First-principles data

Task: estimate the rev-vdW-DF2 result for HfZr3Se6Te2 in P3m1 (+1.5% biaxial strain in the (0001) plane).
Answer: calculated energy band gap 0.00 eV

Task: estimate the PBE0-1/3 result for Al2PAs in P-4m2 (at 8 GPa).
Answer: calculated energy band gap 2.88 eV

Q: What does LDA give for LaPbO2Br in I4mm (+2% biaxial strain in the (001) plane)?
A: The calculated energy band gap is 2.59 eV.

Q: What does HSEsol give for orthorhombic NiGe in Pnma (-2% uniaxial strain along [001])?
A: The calculated energy band gap is 0.00 eV.

Task: estimate the HSE result for ScAsSe3 in P21/m, monoclinic.
Answer: calculated energy band gap 1.30 eV

Task: estimate the AM05 result for In2CdSiN4 in I-42m, tetragonal (pressure: 10 GPa).
Answer: calculated energy band gap 0.62 eV

Task: estimate the r²SCAN result for CoRuSc2 in P4/mmm, tetragonal.
Answer: calculated energy band gap 0.00 eV

Q: What does GGA-PBEsol give for Cd3Be2STe4 in Imm2, orthorhombic (pressure: 8 GPa)?
A: The calculated energy band gap is 1.16 eV.